Simulation summary

orthorhombic Ba2Zn5Ga3 (Amm2, #38) / r2SCAN / density: 6.15 g/cm³ / energy above competing phases: 34 meV/atom / cohesive energy: 2.34 eV/atom / states at Fermi level: 0.38 per eV per atom
OsAs2P2 (P21/c) / r2SCAN / density: 7.80 g/cm³ / energy above competing phases: 105 meV/atom / cohesive energy: 4.39 eV/atom